Calculations on solute Ga atoms in CW<sub>2</sub> (P-31m) (element-rich limits at μ<sub>i</sub> = μ<sub>i</sub>(pure element) or where a vacancy formation energy reaches zero, other compounds neglected) with PBEsol on r2SCAN geometries (remark: the same calculation in r2SCAN missed its lab check) yield an equilibrium E<sub>a</sub> for W-vacancy-assisted diffusion from the ground-state site, W-rich of 4.32 eV and an equilibrium activation energy for diffusion by the W vacancy mechanism, relative to its most stable site (C-rich limit) of 4.22 eV.